First-principles data

AlSnO(BO3) (space group #62) (temperature: 300) was studied in Boltzmann equation in r2SCAN, where its average κL at room temperature (BTE, r2SCAN) equals 7.50 W/m-K, its lowest directional κL at room temperature (r2SCAN) equals 6.18 W/m-K, its κL,max/κL,min (r2SCAN, 300 K) equals 1.6, its r2SCAN average phonon linewidth-to-frequency ratio at room temperature equals 1.3 % and its relative coherence contribution to the lattice thermal conductivity at room temperature (BTE, r2SCAN) equals 6 %.

InSnF3 (space group #12) was studied in r2SCAN, where its calculated direct band gap equals 1.62 eV.

BaU4O12 (space group Im-3m) was studied in r2SCAN, where its maximum local magnetic moment equals 0.90 μ_B and its saturation magnetic polarisation Js equals 0.00 T.

LiAuNb2O6 (space group R3) was studied in r2SCAN+rVV10, where its crystallographic density Dx equals 7.01 g/cc, its decomposition energy ΔEd (compound minus competing phases) equals 185 meV/atom and its cohesive energy (E_coh) equals 5.89 eV atom⁻¹.

Within r2SCAN+D4, P2S2BrCl (space group #6) is found to have a calculated bandgap of 2.5 eV.

KAcS2 (space group P63/mmc) was studied in HSE06, where its calculated bandgap equals 3.7 eV.

Within r2SCAN+rVV10, Na2BaSnS4 (space group #121) is found to have a V/N of 26 Å³/atom.

K2PdPt (space group #115) was studied in optB86b-vdW, where its calculated bandgap equals 0.0 eV.